C3N2V2Zr3 (space group I4/mmm); MACE-MPA-0 (machine-learned potential); single-crystal elastic constant C44: 97.71 GPa; Poisson's ratio (Voigt–Reuss–Hill average): 0.243; isotropic aggregate VP: 7.735 km s⁻¹; transverse sound velocity vt of the polycrystalline aggregate: 4.509 km s⁻¹; θD from the mean sound velocity: 660.8 K
CoRhAl4 (space group Cmmm); mBEEF; DOS near EF (about ±0.2 eV): 0.399 states/eV per atom
Fe2Pd2Pt3 (space group C2/m), 120° spiral spin structure; r2SCAN; maximum spin magnetic moment on a single atom: 3.378 μ_B; total energy with respect to the ferromagnetically initialised state: 235.4 meV per Fe atom
zinc-blende GaN (space group F-43m), -1.6% uniaxial strain along [110]; Stillinger-Weber (force field); strain energy Es: 2.593 meV per atom; longitudinal stress in uniaxial tension (+) or compression (−): -4.576 GPa
Cd7S3Te4 (space group R3m); SevenNet-0 (machine-learned potential); GH: 11.00 GPa; Hill-averaged Young's modulus: 30.12 GPa; single-crystal elastic constant C11: 54.27 GPa; single-crystal elastic constant C12: 30.05 GPa; single-crystal elastic constant C13: 28.24 GPa; single-crystal elastic constant C33: 64.21 GPa
Cd6MgS6Se2Zn (space group Fmm2), +3.6% biaxial strain parallel to (010), zero out-of-plane strain; r2SCAN; mh* (harmonic average over directions): 0.400 mₑ; mean in-plane stress σ∥ (positive = tensile): 4.231 GPa
HfO6PtSr2 (space group Fm-3m), pressure: 10 GPa; mTASK; median of the optical transition energies: 9.025 eV
TiNb4Mo5 (space group P4/mmm); GAM (remark: doubtful); DOS near EF (about ±0.2 eV): 0.967 states/eV per atom